Ag2Pd2SbAs (#99) | SevenNet-l3i5 (machine-learned potential) | wavenumber of the lowest-lying optical phonon at the Brillouin zone centre (negative if imaginary) 46.15 cm⁻¹
InGaAlP3 (#107) | PET-MAD-S 1.6 (machine-learned potential) | wavenumber of the lowest-lying optical phonon at the Brillouin zone centre (negative if imaginary) 54.58 cm⁻¹
GeSb4Se7 (#164) | rev-vdW-DF2 | wavenumber of the lowest-lying optical phonon at the Brillouin zone centre (negative if imaginary) 18.63 cm⁻¹
C6H6N2O2Te (#2) | r2SCAN+D3(BJ) | wavenumber of the lowest-lying optical phonon at the Brillouin zone centre (negative if imaginary) 34.03 cm⁻¹
PtGe4 (P3121) | SevenNet-0 (machine-learned potential) | wavenumber of the lowest-lying optical phonon at the Brillouin zone centre (negative if imaginary) 53.33 cm⁻¹
Zr5Al2C2N (#166) | PET-OMat-S (machine-learned potential) | wavenumber of the lowest-lying optical phonon at the Brillouin zone centre (negative if imaginary) 59.87 cm⁻¹
Cu4ZnGe (#2) | PET-OMat-S (machine-learned potential) | wavenumber of the lowest-lying optical phonon at the Brillouin zone centre (negative if imaginary) 83.85 cm⁻¹
CaYPTe (#160) | LDA | wavenumber of the lowest-lying optical phonon at the Brillouin zone centre (negative if imaginary) 118.2 cm⁻¹
CaAuZn2Ge (#107) | r2SCAN | wavenumber of the lowest-lying optical phonon at the Brillouin zone centre (negative if imaginary) 66.61 cm⁻¹
PbLa2O4 (#227) | MACE-MPA-0 (machine-learned potential) | wavenumber of the lowest-lying optical phonon at the Brillouin zone centre (negative if imaginary) 50.20 cm⁻¹
S (I4/mmm), at 2 GPa | LDA | wavenumber of the lowest-lying optical phonon at the Brillouin zone centre (negative if imaginary) 199.0 cm⁻¹
TiNi7 (#187) | MEAM (force field) | wavenumber of the lowest-lying optical phonon at the Brillouin zone centre (negative if imaginary) 138.0 cm⁻¹
C10H9NO2 (#4), at 2 GPa | rVV10 | wavenumber of the lowest-lying optical phonon at the Brillouin zone centre (negative if imaginary) 50.09 cm⁻¹
C28H26Pb2 (#2) | rVV10 | wavenumber of the lowest-lying optical phonon at the Brillouin zone centre (negative if imaginary) 24.18 cm⁻¹
C4H12Br4FeP (#216), +1% biaxial strain in the (001) plane | SevenNet-l3i5+D3(BJ) (machine-learned potential) | wavenumber of the lowest-lying optical phonon at the Brillouin zone centre (negative if imaginary) 38.17 cm⁻¹
Ba3In2Bi4 (C2/m) | PET-OMAD-S (machine-learned potential) | wavenumber of the lowest-lying optical phonon at the Brillouin zone centre (negative if imaginary) 22.29 cm⁻¹
Mn2PbAl (#123) | MACE-MPA-0 (machine-learned potential) (remark: doubtful: it relaxed to a cell whose proportions differ from the given one's by over 8%) | wavenumber of the lowest-lying optical phonon at the Brillouin zone centre (negative if imaginary) 76.32 cm⁻¹
Lu2TeS (R3m) | optB88-vdW | wavenumber of the lowest-lying optical phonon at the Brillouin zone centre (negative if imaginary) 70.17 cm⁻¹
GeTe5 (#63) | rVV10 | wavenumber of the lowest-lying optical phonon at the Brillouin zone centre (negative if imaginary) -42.11 cm⁻¹
Zr2V2C3N (#166) | PBEsol | wavenumber of the lowest-lying optical phonon at the Brillouin zone centre (negative if imaginary) 129.8 cm⁻¹
SrCaN4 (#5) | PBEsol | wavenumber of the lowest-lying optical phonon at the Brillouin zone centre (negative if imaginary) 142.8 cm⁻¹
CaMnAl6 (#123) | HSE06 (remark: doubtful) | wavenumber of the lowest-lying optical phonon at the Brillouin zone centre (negative if imaginary) 115.8 cm⁻¹
LaTiNbO6 (#163) | SevenNet-l3i5 (machine-learned potential) | wavenumber of the lowest-lying optical phonon at the Brillouin zone centre (negative if imaginary) -81.24 cm⁻¹
Ti2SiGe (Pmmm) | PET-OMat-S (machine-learned potential) | wavenumber of the lowest-lying optical phonon at the Brillouin zone centre (negative if imaginary) 87.18 cm⁻¹